Simulation summary

formula & space group & case & functional & remark & result \\
\hline
quartz-type GeO2 & - & gold in an interstitial position & r²SCAN & - & nearest-neighbour Au–O distance, charge state +3 1.97 Å; nearest-neighbour Au–O distance, charge state +1 2.05 Å; nearest-neighbour Au–Ge distance, charge state -1 2.32 Å \\
TiZrPb2O6 & R3m, no. 160 & gold on the lead site, Wyckoff 3a site, 9-fold coordinated by O, mean neighbour distance 2.77 Å & DD-RSH-CAM & this charge state isn't settled & nearest-neighbour Au–O distance, charge state -3 3.04 Å; Au dopant offset from the lattice site at q = -3 0.41 Å \\